Calculated properties

Formula; Symmetry; Case; Functional; Remark; Calculated E_g (direct) [eV]; observed
MgNiO3; Pnma, orthorhombic; (001) slab, slab thickness = 4.9 Å; HSE06; -; 1.657; -
Na4HgP2; R-3m, rhombohedral; (11-20) slab, slab thickness = 5.0 Å; HSE06@PBE; -; 1.629; -
ordered Cd0.8Zn0.2Te; Cm, monoclinic; (010) slab, slab thickness = 6.8 Å; HSE06; -; 2.308; Cd0.8Zn0.2Te (alloy, F-43m): optical gap = 1.57 eV (300 K, transmission cut-on energy, optical transmission)
Cu2HfS3; P21/m, monoclinic; (100) slab, slab thickness = 12.1 Å; HSE06; -; 1.488; -
Hg3STe2; Cmc21, orthorhombic; (010) slab, slab thickness = 11.5 Å; HSE06; -; 1.119; -
Ga2Al2NP3; Cm, monoclinic; (010) slab, slab thickness = 5.5 Å; r2SCAN; -; 0.914; -
InGa4AsSb4; Cm; (010) surface, 8.6 Å film; HISS; -; 1.621; -
HfWS4; P21, monoclinic; (100) slab, slab thickness = 11.3 Å; HSE06; doubtful: the gap is so narrow that the bands may be crossed or inverted; 0.188; -
Si4C3Ge; Pmc21; -; HSE06; -; 1.286; -
LaHCl2; R3m, rhombohedral; 2D sheet, 2 layers thick; HISS+SOC; -; 6.485; -
BaZnP; C2/m, monoclinic; (010) slab, slab thickness = 12.5 Å; HSEsol+SOC; -; 0.451; -
BaScCuSe3; P21/m; -; r2SCAN+D3(BJ)+SOC; -; 0.665; -
CaWO4; P2/c, monoclinic; (010) slab, slab thickness = 11.5 Å; HSE12+SOC; -; 5.841; -
YScTe3; P21/m, monoclinic; (010) slab, slab thickness = 8.4 Å; HISS+SOC; -; 1.857; -
laurionite-type SrHOI; -; (010) slab, slab thickness = 10.5 Å; HSE06; -; 4.342; -
W2Se3Te; Pm; sheet, 1 layer; rev-vdW-DF2; doubtful: the gap is so narrow that the bands may be crossed or inverted; 0.283; -
Pb3Zn2S2Te3; Cm, monoclinic; -; HSE06; -; 1.510; -
ordered SnS1.6Se0.4; C2/m, monoclinic; 2D sheet, thickness 1 layer; LDA; -; 0.937; -
RbLiPbCl6; P312, trigonal; (11-20) slab, slab thickness = 9.9 Å; PBEsol; -; 0.984; -
Rb2CaCl2I2; I4/mmm, tetragonal; (100) slab, slab thickness = 10.6 Å; HSEsol; -; 4.751; -
ordered GaSe0.5S0.5; Cm, monoclinic; 2D sheet, 2 layers thick; TASK; -; 2.888; -
barite-type BaCrO4; -; (100) slab, slab thickness = 9.0 Å; HSEsol; -; 4.051; bulk BaCrO4 (Pnma): band gap = 2.63 eV
ordered Cs0.6Rb0.4I; -; slab model of the (100) surface, thickness ≈ 8 Å, indexed as {211} in the underlying cubic cell, Na substituted for the outermost Cs; r2SCAN; -; 4.458; -
MgH2OCl2; Pnma; (100) surface, 8.8 Å film; TASK; -; 7.523; -